First-principles data

Compound; Case; Method; Remark; Result
gaseous Cu(iPr-amd); 10 Pa in 100 Pa of N2, iPr-amd: N,N'-diisopropylacetamidinate; unimolecular rate theory on r2SCAN-D4//PBE0-D3(BJ); "the same calculation in ωB97M-V missed its lab check on main-group rates; the vapour is mostly oligomers, which may decompose faster; faster routes may be missing"; "log10 of the total one-step unimolecular decomposition rate by way of monomers in s⁻¹ (100 °C) -22.4; log10 of the total one-step unimolecular decomposition rate by way of monomers in s⁻¹ (200 °C) -12.2; log10 of the total one-step unimolecular decomposition rate by way of monomers in s⁻¹ (300 °C) -6.4; log10 of the total one-step unimolecular decomposition rate by way of monomers in s⁻¹ (400 °C) -2.8; temperature at which the total one-step unimolecular decomposition rate by way of monomers reaches 0.01 s⁻¹ 430 °C"
gaseous BH3; 10 Pa partial pressure, N₂ buffer gas at 100 Pa; unimolecular rate theory on CCSD(T)//PBE0-D3(BJ); "the same calculation in ωB97M-V missed its lab check on main-group rates; the vapour is mostly oligomers, which may decompose faster; faster routes may be missing"; "log10 of the total one-step unimolecular decomposition rate by way of monomers in s⁻¹ (100 °C) -43.2; log10 of the total one-step unimolecular decomposition rate by way of monomers in s⁻¹ (200 °C) -30.6; log10 of the total one-step unimolecular decomposition rate by way of monomers in s⁻¹ (300 °C) -22.4; log10 of the total one-step unimolecular decomposition rate by way of monomers in s⁻¹ (400 °C) -16.6"
gaseous Al(N(CH3)2)3; 10 Pa in 100 Pa of N2; unimolecular rate theory on PBE0-D3(BJ); "the same calculation in ωB97M-V missed its lab check on main-group rates; the vapour is mostly oligomers, which may decompose faster; faster routes may be missing"; "log10 of the total one-step unimolecular decomposition rate by way of monomers in s⁻¹ (100 °C) -17.8; log10 of the total one-step unimolecular decomposition rate by way of monomers in s⁻¹ (200 °C) -9.6; log10 of the total one-step unimolecular decomposition rate by way of monomers in s⁻¹ (300 °C) -4.3; log10 of the total one-step unimolecular decomposition rate by way of monomers in s⁻¹ (400 °C) -0.5; temperature at which the total one-step unimolecular decomposition rate by way of monomers reaches 0.01 s⁻¹ 355 °C"